[HSE06-D3(BJ)//r2SCAN+rVV10] Si(110), with one H on each top Si atom, etch step (*Si)SiF3 + F(g) → *Si• + SiF4(g) (F• breaking the last Si-Si back bond; once the site has reacted with 2 HF), 1.25 nm² cell (remark: this method missed its lab check on barriers; no saddle was found; semilocal DFT tends to lower or remove radicals' barriers): maximum energy climb along the path through desorption, from any state to a later one = 0.27 eV